Computed values

When the reaction SiH4(g) → SiH3* + H* (dissociative adsorption; SiH3 goes to the Al atom and H to the N atom) at two top atoms that face each other across a trough (bare Al and bare N) on clean AlN(101̄0) surface (periodic surface cell, 1.23 nm²) is calculated with transition-state theory on r2SCAN+rVV10 (remark: this method missed its lab check on barriers), the log10(rate/s⁻¹) per free site from the gas at 1 Torr, 1100 °C is 3.3, the log10(rate/s⁻¹) per free site from the gas at 1 Torr, 1350 °C is 3.4, the log10(rate/s⁻¹) per free site from the gas at 1 Torr, 1600 °C is 3.6, the log k (base 10, s⁻¹) referenced to the adsorbed state, T = 1100 °C is 10.6, the log k (base 10, s⁻¹) referenced to the adsorbed state, T = 1350 °C is 10.9 and the log k (base 10, s⁻¹) referenced to the adsorbed state, T = 1600 °C is 11.1.
When an O atom (bonded to 4 In; 2.91 Å from the defect) at an O vacancy holding one H (charge -1; as H on metal; the missing O was bonded to 4 In; nearest metals In at 2.1 Å, In at 2.2 Å, In at 2.3 Å, In at 2.4 Å and Ga at 2.7 Å) in a-In-Ga-O (cation ratio In:Ga = 2:1) is calculated with DFT-r2SCAN (remark: not checked against measurements; a learned potential made the glass; it may ionize in a larger cell; metals trap two of the electrons, and in HSE06 such forms are almost never as stable as charge +1; without the cell's charged background, about 0.2 eV higher per unit of positive charge; with the core hole its sign may differ), the initial-state oxygen 1s core-electron binding energy minus its mean value in the film without defects is 0.60 eV and the O 1s binding energy shift without final-state effects, relative to the same atom in the absence of the defect is 0.19 eV.
When the Ga–N complex (Ga_As–N_As) in zinc blende GaAs in F4̄3m, #216 (charge 0, Cs symmetry, atom: the defect's N, with 4 Ga as neighbours) is calculated with DFT-r2SCAN (remark: the ground state's spin is unsure; a nearby empty level may soften the modes too much; another spin is lower in r2SCAN), the largest principal self-force constant with all other atoms frozen is 11.1 eV/Å², the middle eigenvalue of the on-site force-constant matrix with all other atoms held fixed is 10.0 eV/Å² and the smallest eigenvalue of the on-site force-constant matrix with all other atoms held fixed is 9.89 eV/Å².
We ran r2SCAN with semicore states on an O atom (bonded to 1 In, 2 Ga and 1 Zn at 1.90 to 2.24 Å) in amorphous oxide with a metal composition of In:Ga:Zn = 1:3:6 (pristine, quenched model 5) (remark: such values missed their lab check; a learned potential made the glass) and found that its C_Q (e²qQ/h) of ¹⁷O is 1.93 MHz.
When the reaction Ge-Se + HF → Ge-F + H-Se of one molecule with one Ge-Se bond in a-GeSe (one representative reaction site, 2.4 Å bond, target Ge linked to 2 Se and 2 Ge, leaving-group Se linked to 2 Ge at 96° to that bond) is calculated with r2SCAN+rVV10 (remark: a learned potential made the glass), the ΔZPE of the pre-reaction complex (vs. free molecule + bare glass) is 0.05 eV.
We ran HSE06 ΔSCF on an O atom (bonded to 1 Si at 1.64 Å and 2 Hf at 2.26 to 2.39 Å; 3.0 Å from the defect's centre; 1.4 Å into the amorphous HfO2 from the interface) at an O vacancy with added F (charge +1; 0.5 Å into the amorphous HfO2 from the interface) in a stack of Si(001) with an overlayer of HfO₂ (remark: atoms' shifts narrowly missed their lab check; one small model of the interface) and found that its O 1s BE shift vs. the same atom without the defect is 0.36 eV.
We ran DFT-HSE06 on the Al–H complex (Al_C–Hᵢ) in C in Fd3̄m, #227 (total spin moment of 1 μB in the -1 charge state and 0 μB in the -2 charge state) (remark: the pair isn't bound at some charges; such barriers missed their lab check, and real ones can be far lower) and found that its classical electron-capture energy barrier from the crossing of the configuration-coordinate curves, initial charge -1 is 0.03 eV and its Marcus electron-capture barrier, q = -1 is 0.04 eV.
We ran r2SCAN-D4//ωB97X-D3(BJ) on the protonolysis reaction AlH(CH₃)₂(g) + CH₃SH(g) → Al(CH₃S)(CH₃)₂(g) + H₂(g) and found that its molar reaction enthalpy ΔrH at T = 298 K is -107.5 kJ mol⁻¹.
When the In–vacancy complex (In_Ga–v_Ga) in beta-Ga₂O₃ (charge -2, spin 1/2, on the Ga site with 4 O at a mean 1.84 Å and the Ga site with 6 O at a mean 2.00 Å, about Cs symmetry, nucleus: O with 4 Ga at 1.87 to 2.10 Å, 2.72 Å from the atom with the most spin, mean of 2 alike) is calculated with r2SCAN on HSE06 geometries, the ¹⁷O NQCC is -2.18 MHz and the ∫(ρ↑ − ρ↓) dV over the atom's Voronoi cell is 0.033 electrons.
We ran r2SCAN ΔSCF on r2SCAN+rVV10 geometries on a surface O atom (bonded to H and 2 La; accepting an H bond from O, donating an H bond to O; 0.4 Å below the adsorbate-free surface's top heavy atom) beside the adsorbed product of the step OH* + H2O2 → OOH* + H2O on hydroxylated hexagonal La2O3(0001), with 10.0 OH per nm² (coverage 0.83 per nm²) (remark: its lab check passed, but had no case like this; one of several forms of this termination; the surface is metastable, as it has a lower form; the substrate's O line converged slowly; the product may have lower forms; a little less sure, as it converged slowly) and found that its ΔBE(O 1s) vs. the substrate peak is 2.34 eV and its final-state component of the O 1s CLS (referenced to the substrate line) is 1.32 eV.
When an N atom (bonded to H, C and Si; accepting an H bond from O) of intact adsorbed SiH2(NHtBu)2 on monoclinic ZrO₂(1̄11) hydroxylated to 4.5 bridged OH groups/nm² (coverage 0.75 × 10¹⁴ cm⁻²) is calculated with r2SCAN ΔSCF on r2SCAN+rVV10 geometries (remark: not checked against measurements; a bond of the surface opens), the core-level N 1s binding-energy shift (relative to N bonded to H, C and Si in gaseous SiH2(NHtBu)2) is -0.76 eV, the initial-state part of the N 1s shift (relative to N bonded to H, C and Si in gaseous SiH2(NHtBu)2) is 0.59 eV and the final-state (screening) part of the N 1s shift (relative to N bonded to H, C and Si in gaseous SiH2(NHtBu)2) is -1.35 eV.
We ran DFT-HSE06 on Hg replacing Si in quartz (SiO₂) in P3₂21, #154 (charge -1, spin 1/2, about C2 symmetry, nucleus: O with 2 Si at 1.62 to 1.63 Å, 4.41 Å from the atom with the most spin, mean of 2 alike) and found that its ¹⁷O HFC principal value Aii (lowest in magnitude) is 1.89 MHz, its intermediate-magnitude principal value of the ¹⁷O hyperfine tensor is 1.93 MHz, its ¹⁷O principal hyperfine coupling constant (largest in magnitude) is -5.60 MHz and its core spin-polarisation contribution to A_iso(¹⁷O) is 2.02 MHz.
We ran rev-vdW-DF2 on the antiparallel AbbA BaaB stacking of bilayer GaSe-prototype GaTe (stacking order: bottom → top, anions: uppercase) (remark: not checked against measurements; sensitive to the choice of valence shells) and found that its d_int (distance between the layers' facing atomic planes) is 3.465 Å.
When gaseous SiH3OC(CH3)(O) is calculated with ωB97X-D3(BJ), the molecular dipole moment is 1.85 D.
When diffusion of Zr-site Ag via Zr vacancies in rock salt ZrN in Fm3̄m, #225 (path: the lowest for long-range travel) is calculated with RPBE (remark: a rival form or path lies close; not checked against measurements), the minimum eigenvalue of ΔPij = Pij(saddle) − ⟨Pij(ground state)⟩, averaged over orientations, P being the elastic dipole tensor (positive for expansion) is 1.6 eV, the intermediate principal value of the saddle-point elastic dipole tensor relative to the orientation-averaged ground state (positive = expansive) is 10.6 eV and the largest principal value of the saddle-point elastic dipole tensor relative to the orientationally averaged ground-state dipole tensor (positive for lattice expansion) is 20.9 eV.
When Y migration by the vacancy mechanism in OsAl in Pm-3m (on Al's site, paired with a vacancy of Al) is calculated with DFT-r2SCAN (remark: not checked against measurements; in the lowest pair an atom of Os has filled the Al vacancy and left its own site empty), the solute–vacancy binding energy (positive = attractive) is 0.73 eV.
When the gas-phase oxidative addition Ir(MeCp) + GeH4 → IrH(GeH3)(MeCp) is calculated with PBE0-D3(BJ)//ωB97X-D3(BJ) (remark: the same calculation in ωB97M-V missed its lab check on transition metals' reaction enthalpies; strong spin-orbit coupling is left out), the molar reaction enthalpy ΔrH at T = 298 K is -309.2 kJ mol⁻¹.
When an O atom (bonded to 1 In and 2 Ga at 1.84 to 2.05 Å) in amorphous In-Ga-Zn oxide (In:Ga:Zn = 1:4:1) (defect-free, quenched sample 8) is calculated with LAK on r2SCAN geometries (remark: such values missed their lab check; a learned potential made the glass), the C_Q (e²qQ/h) of ¹⁷O is 4.67 MHz.
When an O atom (bonded to 1 In and 3 Ga; 3.91 Å from the defect) at interstitial H (charge -1; as H on metal; nearest metals In at 1.9 Å, In at 2.0 Å, In at 2.7 Å, In at 2.9 Å and In at 3.5 Å) in amorphous oxide with a metal composition of In:Ga:Zn = 4:1:1 is calculated with HSE06 on r2SCAN geometries (remark: such values missed their lab check; a learned potential made the glass; usually not the lowest form at this charge), the C_Q (e²qQ/h) of ¹⁷O is -3.51 MHz.
We ran harmonic transition-state theory on r2SCAN+rVV10//rev-vdW-DF2 on the reaction Mo((CH3)3CN)2Cl2* → Mo((CH3)3CN)2Cl* + Cl* on Mo(110) precovered with 2.3 (CH3)3CN per nm² (cell cross-section 1.75 nm^2) (remark: the same calculation in rev-vdW-DF2 missed its lab check on clean surfaces' barriers; the saddle has no imaginary mode on a rigid slab; may be too fast, as any rise to the separated fragments isn't counted) and found that its log10 of the reactive sticking coefficient at 300 °C, neglecting site blocking by the layer is 0.0.
We ran RPBE//rev-vdW-DF2 on Al(CH₃)₂Cl(ads) → Al(CH₃)₂(ads) + Cl(ads) on Al-terminated Al₃Ti(110), N(CH₃)₂-precovered at 3.6 nm⁻² (cell cross-section 1.4 nm^2) (remark: the layer rearranges into a higher form than its reference, and a lower one may exist; it binds differently on the clean surface; the clean surface's value is doubtful) and found that its transition-state destabilisation relative to the clean surface, both energies referenced to the gas (positive = less stable) is 1.41 eV.
We ran DFT-r2SCAN on tin at the coherent Ir(111)//Ru(0001) interphase boundary (solute coverage 1 atom per 0.77 nm², 1:1 coincidence cell, 0° rotation, Ru strained 0.5% and 0.5%) (remark: not checked against measurements; an idealized interface, with no sites tried inside the Ru; the conductor would break within itself first) and found that its solute segregation energy from a bulk Ir substitutional site to the Ru fracture surface (negative = favourable) is -1.78 eV.
We ran PBEsol on HSE06 geometries on W on In's site next to a vacancy of In in InGaZnO4 in P2/m (Ga and Zn ordered in rows, charge -1, spin 1/2, on the In site with 6 O at a mean 2.19 Å and the In site with 6 O at a mean 2.19 Å, about C1 symmetry, nucleus: W with 6 O at 1.81 to 2.16 Å, part of the defect and with the most spin) (remark: sensitive to the k-mesh) and found that its ∫(ρ↑ − ρ↓) dV over the atom's Voronoi cell is 0.643 electrons.
We ran LAK + Landauer transport on Cl solute at a symmetric Σ11 (113)/[11̄0] tilt boundary in BCC W (interstitially segregated, 3.0 solute atoms per square nanometre) (remark: the same calculation in r2SCAN missed its lab check on pure metals' clean boundaries; the solute changed the boundary's structure; the functionals differ widely on the added resistance; may not be converged) and found that its ΔγGB (specific resistance change from the clean GB) is 0.73 fΩ m², its Sharvin-corrected specific resistance is 2.21 fΩ m², its 1 − T̄ (T̄ = mean electron transmission probability) is 62.4 % and its Landauer G/A is 0.2825 ×10¹⁵ S/m².
We ran ωB97M-V/SMD//B3LYP-D4 on TS2 for Si–N bond cleavage of Si(NHSiH₃)(NH₂)₂–NHSiH₃ by HF₂⁻/NH₄⁺ in water, a cluster model of Si₃N₄ (3 further explicit waters, etchant at 1 mol/L, its parts already together, associative path; at this point: H transfer) and found that its Wiberg bond index (WBI) for the Si-N bond to the departing group is 0.78, its IAO-derived charge of the silicon center is 1.77 e and its IAO partial charge of the leaving nitrogen atom is -1.17 e.
We ran G0W0@ωB97X-D3(BJ)//ωB97X-D3(BJ) on gaseous SnMe2(CF3) (name: dimethyl(trifluoromethyl)tin) (remark: not checked against measurements) and found that its BE of occupied level 19 (levels counted from the highest, degeneracies grouped) is 22.9 eV, its BE of occupied level 20 (levels counted from the highest, degeneracies grouped) is 37.3 eV and its BE of occupied level 21 (levels counted from the highest, degeneracies grouped) is 39.8 eV.
We ran r2SCAN with a full core hole on an O atom (neighbours Ga at 1.85 Å (which has 4 O), Ga at 1.87 Å (3 O), Zn at 2.17 Å (6 O); 2.92 Å from the defect) at an O vacancy (charge 0; the missing O was bonded to 2 Ga and 1 Zn; nearest metals Ga at 1.5 Å, Ga at 1.7 Å, Zn at 2.2 Å, Ga at 3.2 Å and Ga at 3.3 Å) in a-Ga-Zn-O (cation ratio Ga:Zn = 2:1) (broadening = 1 eV, energy calibrated to expt. ZnO peak) (remark: such values missed their lab check; a learned potential made the glass) and found that its O K-edge XANES onset energy at σ = 0.25 Mb is 531.61 eV, its absorption-weighted mean photon energy ⟨E⟩ at the O K edge from 528 to 548 eV is 538.82 eV, its 1st peak energy in O K-XANES (of 2 peaks) is 536.0 eV and its O K-edge photoabsorption peak location (no. 2 of 2) is 542.0 eV.
We ran DFT-HSE06 on a Ge dangling bond (backed by three O) with added H near the interface of GeO2 on Ge(001) (3.6 Å into the amorphous GeO2 from interface 2) (remark: one site in one model; a nearby site is lower; a lower state of another sort isn't counted; a lower structure may be missing; not checked against measurements) and found that its detachment energy of hydrogen as a free atom, with the charge state staying at 0 is 3.55 eV and its binding energy referenced to a single H atom in vacuum (Fermi level midway between the Ge VBM and CBM, positive for exothermic binding) is 3.55 eV.
We ran DFT-PBEsol on a F interstitial in diamond-cubic Ge (at the measured lattice, charge -1, Td symmetry, atom: the defect's F, with 10 Ge as neighbours) (remark: the cell may be too small; may depend on the cell's size and k-points) and found that its highest local vibrational mode (LVM) frequency with only this atom allowed to move is 196 cm⁻¹.
When the reaction Ni(CO)4* → Ni(CO)3* + CO* on Al/Ni-terminated NiAl(110) precovered with 6.4 CO per nm² (0.94 nm² cell) is calculated with optB88-vdW//rev-vdW-DF2 (remark: the same calculation in rev-vdW-DF2 missed its lab check on clean surfaces' barriers; the clean surface was searched harder than the layer; it binds differently on the clean surface; the clean surface's value is doubtful), the transition-state destabilisation relative to the clean surface, both energies referenced to the gas (positive = less stable) is 1.63 eV.
We ran DD-RSH-CAM on B replacing Se in Zn₄SeS₃ in P4̄3m, #215 (ordered phase of the alloy) and found that its closest boron–sulfur distance, charge state +5 is 1.82 Å, its boron displacement from the lattice site in the +5 charge state is 2.81 Å, its closest boron–sulfur distance, charge state +3 is 1.85 Å, its boron displacement from the lattice site in the +3 charge state is 2.31 Å, its closest boron–sulfur distance, charge state +1 is 1.87 Å and its boron displacement from the lattice site in the +1 charge state is 1.30 Å.
When the (30-31)[1-210] symmetric tilt grain boundary in hcp Ti is calculated with DFT-r2SCAN (remark: not checked against measurements; r2SCAN puts another bulk phase lower; may depend on the cell's size), the separation work is 3.60 J m⁻².